Computed values

compound & space group & functional & result \\
\hline
Zn3La2 & Cmcm & DFT-r2SCAN & first-neighbor distance r(Zn–Zn) 2.64 angstrom; distance between the nearest lanthanum and zinc atoms 3.17 angstrom \\
Zn7In & Fm-3m & DFT-r2SCAN & distance between the nearest zinc and indium atoms 2.82 angstrom; first-neighbor distance r(Zn–Zn) 2.82 angstrom \\
Ga2Co4Fe2C & I4/mmm & DFT-r2SCAN & distance between the nearest cobalt and carbon atoms 1.90 angstrom; distance between the nearest iron and carbon atoms 1.94 angstrom; distance between the nearest cobalt and gallium atoms 2.55 angstrom \\
AgCrMo2O8 & P-3m1 & r2SCAN+U & distance between the nearest molybdenum and oxygen atoms 1.72 angstrom; distance between the nearest chromium and oxygen atoms 1.96 angstrom; distance between the nearest silver and oxygen atoms 2.54 angstrom \\
AuYSi2 & P2_1/m & DFT-r2SCAN & first-neighbor distance r(Si–Si) 2.34 angstrom; distance between the nearest gold and silicon atoms 2.41 angstrom; distance between the nearest yttrium and silicon atoms 2.99 angstrom \\
Cu2BaSiSe4 & I222 & r2SCAN+rVV10 & distance between the nearest silicon and selenium atoms 2.29 angstrom; distance between the nearest copper and selenium atoms 2.31 angstrom; distance between the nearest barium and selenium atoms 3.35 angstrom \\
InCuFrF6 & Imma & DFT-r2SCAN & distance between the nearest copper and fluorine atoms 1.88 angstrom; distance between the nearest indium and fluorine atoms 2.06 angstrom; distance between the nearest francium and fluorine atoms 3.23 angstrom \\
AlPdTi2 & P4/mmm & DFT-r2SCAN & distance between the nearest palladium and aluminum atoms 2.75 angstrom; first-neighbor distance r(Ti–Ti) 2.75 angstrom \\
Ca5Zn2Al & I4/mcm & DFT-r2SCAN & first-neighbor distance r(Zn–Zn) 2.47 angstrom; distance between the nearest calcium and zinc atoms 3.20 angstrom; distance between the nearest calcium and aluminum atoms 3.32 angstrom \\
FeC6H2O4N2·2H2O & P-1 & r2SCAN+rVV10 & distance between the nearest oxygen and hydrogen atoms 0.98 angstrom; distance between the nearest carbon and hydrogen atoms 1.08 angstrom; distance between the nearest carbon and oxygen atoms 1.24 angstrom; distance between the nearest carbon and nitrogen atoms 1.34 angstrom; distance between the nearest iron and oxygen atoms 2.06 angstrom \\
PuCa2KO6 & R3 & r2SCAN+U & distance between the nearest plutonium and oxygen atoms 1.99 angstrom; distance between the nearest calcium and oxygen atoms 2.29 angstrom; distance between the nearest potassium and oxygen atoms 2.53 angstrom \\
KTaH2Cl8 & P-1 & r2SCAN+rVV10 & distance between the nearest hydrogen and chlorine atoms 1.31 angstrom; distance between the nearest tantalum and chlorine atoms 2.35 angstrom; distance between the nearest potassium and chlorine atoms 3.11 angstrom \\
C4H6N10 & P2_1/c & r2SCAN+rVV10 & distance between the nearest hydrogen and nitrogen atoms 1.01 angstrom; first-neighbor distance r(N–N) 1.27 angstrom; distance between the nearest carbon and nitrogen atoms 1.33 angstrom \\
Ca6AgIn & I4/mmm & DFT-r2SCAN & distance between the nearest calcium and silver atoms 3.26 angstrom; distance between the nearest calcium and indium atoms 3.26 angstrom; first-neighbor distance r(Ca–Ca) 3.58 angstrom \\
PdRbTe & C2/m & r2SCAN+rVV10 & distance between the nearest palladium and tellurium atoms 2.60 angstrom; distance between the nearest rubidium and palladium atoms 3.32 angstrom \\
Ga2Sn3 & R-3c & DFT-r2SCAN & first-neighbor distance r(Ga–Ga) 2.76 angstrom; distance between the nearest gallium and tin atoms 2.83 angstrom \\
SnNi9Ti2 & P4/mmm & DFT-r2SCAN & first-neighbor distance r(Ni–Ni) 2.51 angstrom; distance between the nearest titanium and nickel atoms 2.51 angstrom; distance between the nearest nickel and tin atoms 2.56 angstrom \\
Ti2BiSb3 & Fmm2 & DFT-r2SCAN & first-neighbor distance r(Ti–Ti) 2.92 angstrom; first-neighbor distance r(Sb–Sb) 2.93 angstrom; distance between the nearest bismuth and antimony atoms 2.94 angstrom \\
KZnP & P-6m2 & r2SCAN+rVV10 & distance between the nearest zinc and phosphorus atoms 2.33 angstrom; distance between the nearest potassium and zinc atoms 3.44 angstrom \\
PdAgLiCl6 & P4_2nm & DFT-r2SCAN & distance between the nearest palladium and chlorine atoms 2.34 angstrom; distance between the nearest lithium and chlorine atoms 2.52 angstrom; distance between the nearest silver and chlorine atoms 2.56 angstrom \\
GaNiMg4 & I4/mcm & DFT-r2SCAN & distance between the nearest magnesium and nickel atoms 2.68 angstrom; distance between the nearest nickel and gallium atoms 2.70 angstrom \\
PtPd2Nb & I4/mmm & DFT-r2SCAN & distance between the nearest niobium and platinum atoms 2.75 angstrom; first-neighbor distance r(Pd–Pd) 2.75 angstrom \\
CaMgTl2 & Fm-3m & DFT-r2SCAN & distance between the nearest calcium and thallium atoms 3.23 angstrom; distance between the nearest magnesium and thallium atoms 3.23 angstrom \\
Au3PdBa3 & Imm2 & DFT-r2SCAN & distance between the nearest palladium and gold atoms 2.71 angstrom; first-neighbor distance r(Au–Au) 2.95 angstrom; distance between the nearest barium and palladium atoms 3.19 angstrom; distance between the nearest barium and gold atoms 3.32 angstrom \\
Pd2Pt8Al & Immm & DFT-r2SCAN & distance between the nearest palladium and platinum atoms 2.65 angstrom; distance between the nearest platinum and aluminum atoms 2.70 angstrom; first-neighbor distance r(Pt–Pt) 2.71 angstrom \\
RuPdZnAl & F-43m & DFT-r2SCAN & distance between the nearest palladium and aluminum atoms 2.60 angstrom; distance between the nearest palladium and zinc atoms 2.60 angstrom; distance between the nearest ruthenium and zinc atoms 2.60 angstrom \\
VCrO3 & P1 & r2SCAN+U & distance between the nearest vanadium and oxygen atoms 1.94 angstrom; distance between the nearest chromium and oxygen atoms 1.95 angstrom \\
AlAuTi & P6_3/mmc & DFT-r2SCAN & distance between the nearest gold and aluminum atoms 2.54 angstrom; first-neighbor distance r(Ti–Ti) 2.92 angstrom \\
BaSr3Au & Pm-3m & DFT-r2SCAN & distance between the nearest strontium and gold atoms 3.13 angstrom; distance between the nearest barium and strontium atoms 4.42 angstrom \\
Re2Rb3NCl10 & I4/mmm & r2SCAN+rVV10 & distance between the nearest rhenium and nitrogen atoms 1.80 angstrom; distance between the nearest rhenium and chlorine atoms 2.35 angstrom; distance between the nearest rubidium and chlorine atoms 3.30 angstrom \\
Ba2HfTiO6 & Fm-3m & DFT-r2SCAN & distance between the nearest titanium and oxygen atoms 1.99 angstrom; distance between the nearest hafnium and oxygen atoms 2.09 angstrom; distance between the nearest barium and oxygen atoms 2.89 angstrom \\
PdV6Ge & Pm-3 & DFT-r2SCAN & first-neighbor distance r(V–V) 2.39 angstrom; distance between the nearest vanadium and germanium atoms 2.68 angstrom; distance between the nearest vanadium and palladium atoms 2.68 angstrom \\